Task: estimate the HSE06 hybrid DFT result for a pair made of Fe substituting for Ga and Li substituting for Ga in β-Ga2O3 [C2/m] (charge -2, spin 5/2, on the Ga site with 6 O at a mean 2.00 Å and the Ga site with 6 O at a mean 2.00 Å, about C1 symmetry, nucleus: Fe with 6 O at 1.86 to 2.24 Å, part of the defect and with the most spin) (remark: transition-metal guests' couplings missed their lab check; the orbital term is left out, and may be large).
Answer: smallest-magnitude eigenvalue of the iron-57 hyperfine A-tensor -20.5 MHz, principal component of the ⁵⁷Fe hyperfine tensor (second largest in magnitude) -20.8 MHz, largest-magnitude principal component of A(⁵⁷Fe) -20.8 MHz and core-polarization contribution to the ⁵⁷Fe isotropic hyperfine coupling constant -29.6 MHz